Task: estimate the r2SCAN meta-GGA result for Ga on the Sn site (site 3 of 6) in monoclinic Sn₆Ge₃Si₅ (Cm) (1 out of 18).
Answer: ΔE_sub -0.37 eV

Q: What does r2SCAN+D3(BJ)-ATM+SOC give for monoclinic Ag₈Al₃ (C2/m) (remark: doubtful: it includes the strain energy of another functional's geometry)?
A: The formation energy is -0.04 eV atom⁻¹.

Q: What does DFT (PBEsol) give for Ir on the Ni site in 2H-barium nickelate (1 out of 6)?
A: The total magnetic moment per cell is 0.998 μB and the largest local spin magnetic moment μ_spin is 0.615 μB.

Task: estimate the TM result for a slab model of the (110) surface of MgYAuAg (thickness: approx. 7 Å).
Answer: average DOS within approximately ±0.2 eV of the Fermi level 0.634 states/eV per atom

Task: estimate the MACE-MPA-0 (machine-learned potential) result for La2Cu2AlGa5 (Amm2).
Answer: aggregate shear-wave velocity V_S 2.528 km s⁻¹ and Debye temperature derived from elastic moduli 309.7 K

Q: What does r2SCAN meta-GGA give for the (10-10) surface of trigonal LiLaAg₂P₂ (P-3m1) (14.8 Å thick film)?
A: The electron affinity χ is 4.35 eV.

Task: estimate the HISS result for the (101) surface of tetragonal SrNi₂Si₂ (I4/mmm) (3.7 Å thick film) (remark: doubtful: it includes the strain energy of another functional's geometry).
Answer: surface formation energy 1.18 J/m2

Q: What does PET-MAD-S 1.6 (machine-learned potential) give for neutral antisite Sn on the In sublattice (site 3 of 3) in monoclinic Au₄In₃Sn₃Sb₂ (Cm) (supercell size: 36 atoms, reference: pure elements) (remark: doubtful)?
A: The E_f is 0.36 eV.

Task: estimate the HSE03 result for Mn on the Ir site (site 1 of 3) in monoclinic MgSc₆Ir₅ (C2/m) (1 out of 10).
Answer: average DOS within approximately ±0.4 eV of the Fermi level 0.402 states/eV per atom

Q: What does TM give for Zn substituting for Ni (next to 3 Ga, 1 La, 3 Ni and 3 Y) in LaYNi4Ga2 (P-6m2) (1 in 16)?
A: The average DOS within approximately ±0.4 eV of the Fermi level is 0.668 states/eV per atom.

Q: What does HSE06 hybrid DFT give for monoclinic PtIn₅ (P2₁/m) (remark: doubtful: it includes the strain energy of another functional's geometry)?
A: The formation energy is -0.26 eV atom⁻¹.

Task: estimate the vdW-DF3-opt1 result for the (010) surface of monoclinic SrCaO₄ (C2/m) (4.7 Å thick film).
Answer: electron affinity χ 1.72 eV